Computed values

## orthorhombic MoLiSbO$_{6}$ in Pna2$_{1}$, No. 33
HSE06 results
calculated band gap: 3.8 eV

## orthorhombic Ni$_{4}$Hf$_{3}$Ge$_{2}$Si$_{2}$ in Immm, No. 71, metal: Li, role: anode
r2SCAN results
mean discharge potential against lithium with a lower cut-off of 0.05 V: 0.20 V
Li storage capacity down to 0.05 V: 207 mAh/g
relative volume change upon reaction with lithium down to 0.05 V: 79 %